* Sr2TiRuO6 (I4/m): DFT-PBEsol (remark: doubtful: the run may have ended in a false, metastable or unconverged electronic or spin state) min. Sr–1NN distance 2.704 Å, longest Sr bond length in the first coordination shell 2.801 Å
* SrC2-II: DFT-PBE min. Sr–1NN distance 2.768 Å, longest Sr bond length in the first coordination shell 2.979 Å